Compound; Space group; Case; Functional; Result
SbSeO; I4/mmm; on the lattice of SbSO; PBEsol; density of states within about 0.2 eV of the Fermi level 0.131 states/eV per atom
Pt2ZrS4Te2; P3m1; on the lattice of Hf2ZrS4Te2; rVV10; density of states within about 0.2 eV of the Fermi level 0.198 states/eV per atom
SrMg2InZn; I4mm; -; LDA (VWN); density of states within about 0.2 eV of the Fermi level 0.634 states/eV per atom
MgRh2In; Fm-3m; -; PBEsol; "density of states within about 0.2 eV of the Fermi level 0.338 states/eV per atom; mean Fermi velocity 6.794 10⁵ m/s; Drude plasma energy (mean over directions) 5.442 eV; resistivity times mean free path, ρλ (mean over directions) 12.54 10⁻¹⁶ Ω m²"
CuSe2; P63/mmc; -; SCAN+rVV10; density of states within about 0.2 eV of the Fermi level 0.502 states/eV per atom
BaSrAg2Ga2; P-3m1; -; LDA+SOC; density of states within about 0.2 eV of the Fermi level 0.880 states/eV per atom
Ti2TaB6; P6/mmm; -; LDA; density of states within about 0.2 eV of the Fermi level 0.211 states/eV per atom
HfPtCuIn; F-43m; -; MS1; "density of states within about 0.2 eV of the Fermi level 0.350 states/eV per atom; mean Fermi velocity 4.766 10⁵ m/s"
LaHf2Ga2; I4/mmm; -; PBEsol; "density of states within about 0.2 eV of the Fermi level 1.110 states/eV per atom; Drude plasma energy (mean over directions) 4.282 eV; Drude plasma energy (in the basal plane) 3.898 eV; Drude plasma energy (along c) 4.961 eV; resistivity times mean free path, ρλ (mean over directions) 11.27 10⁻¹⁶ Ω m²; resistivity times mean free path, ρλ (in the basal plane) 12.58 10⁻¹⁶ Ω m²"
CaScNi2As2; P-3m1; -; MS1; density of states within about 0.2 eV of the Fermi level 0.617 states/eV per atom
LiZrRuAs; F-43m; on the lattice of LiZrRuSb; SCAN+rVV10; density of states within about 0.2 eV of the Fermi level 0.071 states/eV per atom
VRu2; Immm; +1.6% biaxial strain in the (100) plane, other dimensions held; WC; "density of states within about 0.2 eV of the Fermi level 1.463 states/eV per atom; mean Fermi velocity 3.105 10⁵ m/s"
ZnZr3; Cmcm; on the lattice of MgZr3; optB88-vdW; density of states within about 0.2 eV of the Fermi level 1.344 states/eV per atom
Heusler NbNi2Sn; -; -; HSE06; "density of states within about 0.2 eV of the Fermi level 0.355 states/eV per atom; mean Fermi velocity 6.059 10⁵ m/s"
Ru2Ge; Fm-3m; -; r2SCAN; "density of states within about 0.2 eV of the Fermi level 1.268 states/eV per atom; mean Fermi velocity 4.508 10⁵ m/s"
ZrMoSe3Te; P3m1; -; HSE06; density of states within about 0.2 eV of the Fermi level 0.235 states/eV per atom